ferroelectric LiNbO3 in R3c, interstitial Mo / HSE06 (remark: the guest may have taken a host atom's site) / nearest-neighbour distance d_NN of Mo (neighbour: O), charge +2 2.08 Å